Q: What does DFT (PBE) give for MnPtAs [P-62m] (spins ferromagnetic)?
A: The lattice constant a is 6.668 Å, the lattice constant c is 3.806 Å, the density is 11.05 g/cm³ and the mean distance to the nearest neighbour is 2.557 Å.

Q: What does DFT (PBE) give for SnGeO4 [I4_1md, tetragonal] (+3% biaxial strain in the (001) plane)?
A: The hole mass (harmonic mean over directions) is 1.532 m_e, the energy relative to the unstrained cell is 15.13 meV/atom and the mean in-plane stress, positive in tension is 6.915 GPa.

Task: estimate the DFT (PBEsol) result for Cr2Se3 [R-3, rhombohedral] (+2.25% uniaxial strain along [0001], other dimensions held).
Answer: mean distance to the nearest neighbour 2.495 Å, shortest distance from Se to its first shell of neighbours 2.493 Å and longest distance from Se to its first shell of neighbours 2.505 Å

Task: estimate the PBE+D3(BJ) result for InAlO3 [R3m, rhombohedral] (on the lattice of GaAlO3) (remark: doubtful).
Answer: hole mass (harmonic mean over directions) 1.390 m_e

Task: estimate the MACE-MPA-0 (machine-learned potential) result for a sheet of CdSiCl6.
Answer: lowest optical phonon at the zone centre (negative if imaginary) 55.87 cm⁻¹

Task: estimate the DFT (PBEsol) result for HfGeO4 [Cmmm, orthorhombic] (on the lattice of TiGeO4).
Answer: static permittivity 16.6

Task: estimate the PBE+U result for RbVF6 [P4_2/mcm, tetragonal].
Answer: net moment 0.00 μB per atom

Task: estimate the DFT (LDA) result for 4H-SnS2 [P6_3mc, hexagonal].
Answer: calculated smallest direct gap 1.228 eV
Experiment gives SnS2 (CdI2 type (C6), P-3m1) a smallest direct gap of 2.88 eV (direct transition, optical absorption).

Task: estimate the SCAN result for SnO [Cmc2_1, orthorhombic] (at 1 GPa).
Answer: calculated smallest direct gap 1.756 eV
In the lab, SnO (P4/nmm) at ambient pressure shows a smallest direct gap of 2.27 eV.

Q: What does DFT (PBE) give for Sc2PbTiO6 [P4/mmm, tetragonal] (on the lattice of Sc2PbHfO6)?
A: The mean electron mass is 1.38 electron masses.

Q: What does MACE-MPA-0 (machine-learned potential) give for Mg2TiHfO6 [R3]?
A: The lowest optical phonon at the zone centre (negative if imaginary) is 159.9 cm⁻¹.

Q: What does DFT (PBE) give for In2Ga2SbBi3 [Pm] (remark: doubtful: the k-mesh, or the interpolation on it, may be too coarse)?
A: The density of states within about 0.2 eV of the Fermi level is 0.251 states/eV per atom.